{"compound": "detachment of CH3C(O)CHC(CH2)O from the Mo adatom of Mo(CH3C(O)CHC(CH2)O)* on Mo(111), with CH3C(O)CHC(CH2)O remaining on the surface", "method": "RPBE//rev-vdW-DF2", "remark": "the barrier may be far too high, as the path may not begin at the reactant's lowest pose", "energy barrier for the surface reaction from the adsorbed initial state [eV]": 0.29}
{"compound": "amorphous SiO2 with 4.1 OH per nm²", "system": "reaction O-H* + Mo(NMe2)4 → O-Mo(NMe2)3* + HNMe2 (Mo(NMe2)4 = tetrakis(dimethylamido)molybdenum), 1.45 nm² cell", "method": "HSE06-D3(BJ)//r2SCAN+rVV10", "remark": "not checked against measurements; one patch of a glass that a learned potential made; the slab has a lower form", "ΔE_rxn (separated reactants → separated products) [eV]": -1.28}
{"compound": "elementary step Ru(C2H5)F4* + * → Ru(C2H4)F4* + H* on Ru(0001)", "method": "optB88-vdW//rev-vdW-DF2", "remark": "the same calculation in rev-vdW-DF2 missed its lab check", "energy barrier for the surface reaction from the adsorbed initial state [eV]": 0.83}
{"compound": "amorphous InGaZnO4 surface with OH at an areal density of 6.9 nm⁻²", "system": "surface Zn atom (bonded to 3 O, and to Cl of the adsorbate; 0.9 Å below the adsorbate-free surface's top heavy atom) beside intact adsorbed TaCl5, coverage 0.86 × 10¹⁴ cm⁻²", "method": "HSE06 ΔSCF on r2SCAN+rVV10 geometries", "remark": "its lab check passed, but had no case like this; one small patch, and a learned potential made the glass; the surface is metastable, as it has a lower form; at best metastable, as a reacted form is lower; a bond of the surface opens", "Zn 2p3/2 core-level shift with respect to the substrate line [eV]": 0.46}
{"compound": "silicon-I", "system": "nearest-neighbor Sn_Si–Pt_Si pair, spin state with total moment 1 μB for defect charge +1 and 0 μB for defect charge 0", "method": "DD-r2SCAN + one-dimensional multiphonon theory with HSE06 coupling", "remark": "the spin is unsure; from an extrapolated curve; such values missed their lab check badly, and real capture can be far faster", "direct multiphonon hole capture cross-section at 300 K, charge state 0 [cm²]": 2.2e-15}
{"compound": "monoclinic hafnium oxide", "space_group": "P21/c", "system": "Ta_i defect, charge 0, spin 1/2, about C1 symmetry, nucleus: Hf with 7 O at 2.12 to 2.26 Å and 1 Ta at 2.64 Å, 2.64 Å from the atom with the most spin", "method": "r2SCAN on HSE06 geometries", "remark": "hardly checked against measurements for such a metal; the orbital term is left out, and may be large; the isotropic part lacks core polarization", "isotropic hyperfine coupling constant of ¹⁷⁷Hf [MHz]": 79.8, "¹⁷⁷Hf anisotropic hyperfine parameter b (A∥ = a + 2b) [MHz]": 10.8}
{"compound": "fcc cobalt", "system": "Cu_Co defect", "method": "GGA-PBEsol", "local magnetic moment on the solute atom [μ_B]": 0.1, "ΔM_tot (defective minus pristine cell) [μ_B]": -1.7}